First-principles data

- YbPdTl [P-62m]: PBEsol product λ⟨ω²⟩ of EPC constant and mean square phonon frequency 25 meV², electron-phonon-coupling-weighted log-average phonon energy 7.9 meV
- MgAg2Zn [Fm-3m]: PBEsol product λ⟨ω²⟩ of EPC constant and mean square phonon frequency 65 meV², electron-phonon-coupling-weighted log-average phonon energy 10.4 meV
- B2 RuZr [#221]: PBEsol product λ⟨ω²⟩ of EPC constant and mean square phonon frequency 82 meV², electron-phonon-coupling-weighted log-average phonon energy 20.7 meV
- YCaH<sub>4</sub> [#123]: PBEsol product λ⟨ω²⟩ of EPC constant and mean square phonon frequency 1160 meV², electron-phonon-coupling-weighted log-average phonon energy 33.8 meV
- B2 AgYb: PBEsol product λ⟨ω²⟩ of EPC constant and mean square phonon frequency 15 meV², electron-phonon-coupling-weighted log-average phonon energy 7.6 meV, B<sub>c</sub>(0 K) 0 mT
- beta-NbH: PBEsol product λ⟨ω²⟩ of EPC constant and mean square phonon frequency 756 meV², electron-phonon-coupling-weighted log-average phonon energy 22.8 meV
- CoLi<sub>2</sub>H<sub>4</sub> [#139]: PBEsol product λ⟨ω²⟩ of EPC constant and mean square phonon frequency 824 meV², electron-phonon-coupling-weighted log-average phonon energy 65.6 meV
- SrAl4 [I4/mmm]: r2SCAN product λ⟨ω²⟩ of EPC constant and mean square phonon frequency 171 meV², r2SCAN logarithmically averaged phonon energy ħω_log 15.4 meV
- NbGa3 [I4/mmm]: PBEsol product λ⟨ω²⟩ of EPC constant and mean square phonon frequency 55 meV², electron-phonon-coupling-weighted log-average phonon energy 18.7 meV
- PbCuLi<sub>2</sub> [#216]: PBEsol product λ⟨ω²⟩ of EPC constant and mean square phonon frequency 160 meV², electron-phonon-coupling-weighted log-average phonon energy 12.3 meV
- tetragonal SnP: PBEsol product λ⟨ω²⟩ of EPC constant and mean square phonon frequency 177 meV², electron-phonon-coupling-weighted log-average phonon energy 17.1 meV
- tetragonal GeP: PBEsol product λ⟨ω²⟩ of EPC constant and mean square phonon frequency 218 meV², electron-phonon-coupling-weighted log-average phonon energy 21.3 meV
- BiHgPt<sub>2</sub> [#187]: r2SCAN product λ⟨ω²⟩ of EPC constant and mean square phonon frequency 36 meV², r2SCAN logarithmically averaged phonon energy ħω_log 7.9 meV
- β-brass (CuZn) [Pm-3m]: PBEsol product λ⟨ω²⟩ of EPC constant and mean square phonon frequency 76 meV², electron-phonon-coupling-weighted log-average phonon energy 11.5 meV
- Au<sub>2</sub>Sr [#74]: PBEsol product λ⟨ω²⟩ of EPC constant and mean square phonon frequency 21 meV², electron-phonon-coupling-weighted log-average phonon energy 7.4 meV
- AlPd<sub>5</sub>I<sub>2</sub> [#139]: PBEsol product λ⟨ω²⟩ of EPC constant and mean square phonon frequency 30 meV², electron-phonon-coupling-weighted log-average phonon energy 9.3 meV
- SrRuB [P4/nmm]: PBEsol product λ⟨ω²⟩ of EPC constant and mean square phonon frequency 260 meV², electron-phonon-coupling-weighted log-average phonon energy 16.7 meV
- Bi<sub>4</sub>Ba<sub>3</sub>Li<sub>4</sub> [#71]: PBEsol product λ⟨ω²⟩ of EPC constant and mean square phonon frequency 52 meV², electron-phonon-coupling-weighted log-average phonon energy 10.9 meV
- Li2Ir [P6/mmm]: PBEsol product λ⟨ω²⟩ of EPC constant and mean square phonon frequency 122 meV², electron-phonon-coupling-weighted log-average phonon energy 14.8 meV
- Ir<sub>3</sub>ScB [#221]: PBEsol product λ⟨ω²⟩ of EPC constant and mean square phonon frequency 130 meV², electron-phonon-coupling-weighted log-average phonon energy 13.2 meV
- CuBaAs [#194]: PBEsol product λ⟨ω²⟩ of EPC constant and mean square phonon frequency 23 meV², electron-phonon-coupling-weighted log-average phonon energy 10.8 meV
- TiSb<sub>2</sub> [#140]: PBEsol product λ⟨ω²⟩ of EPC constant and mean square phonon frequency 40 meV², electron-phonon-coupling-weighted log-average phonon energy 15.6 meV
- BaPtGe3 [I4mm]: PBEsol product λ⟨ω²⟩ of EPC constant and mean square phonon frequency 98 meV², electron-phonon-coupling-weighted log-average phonon energy 14.3 meV
- YAlC [Cmcm]: PBEsol product λ⟨ω²⟩ of EPC constant and mean square phonon frequency 341 meV², electron-phonon-coupling-weighted log-average phonon energy 32.6 meV
- heazlewoodite (Ni<sub>3</sub>S<sub>2</sub>): PBEsol product λ⟨ω²⟩ of EPC constant and mean square phonon frequency 136 meV², electron-phonon-coupling-weighted log-average phonon energy 26.3 meV
- BiAgMg [#216]: PBEsol product λ⟨ω²⟩ of EPC constant and mean square phonon frequency 32 meV², electron-phonon-coupling-weighted log-average phonon energy 7.3 meV
- MgSr [#221]: PBEsol product λ⟨ω²⟩ of EPC constant and mean square phonon frequency 58 meV², electron-phonon-coupling-weighted log-average phonon energy 10.6 meV
- ZrSi2-type HfSi<sub>2</sub>: PBEsol product λ⟨ω²⟩ of EPC constant and mean square phonon frequency 201 meV², electron-phonon-coupling-weighted log-average phonon energy 23.7 meV, B<sub>c</sub>(0 K) 0 mT
- YbAuBi [P63mc]: r2SCAN product λ⟨ω²⟩ of EPC constant and mean square phonon frequency 14 meV², r2SCAN logarithmically averaged phonon energy ħω_log 5.3 meV
- Co<sub>4</sub>ScLaB<sub>4</sub> [#123]: PBEsol product λ⟨ω²⟩ of EPC constant and mean square phonon frequency 335 meV², electron-phonon-coupling-weighted log-average phonon energy 27.3 meV
- NaCl-type ScAs: PBEsol product λ⟨ω²⟩ of EPC constant and mean square phonon frequency 85 meV², electron-phonon-coupling-weighted log-average phonon energy 23.3 meV
- CdAg<sub>2</sub> [#63]: PBEsol product λ⟨ω²⟩ of EPC constant and mean square phonon frequency 31 meV², electron-phonon-coupling-weighted log-average phonon energy 10.2 meV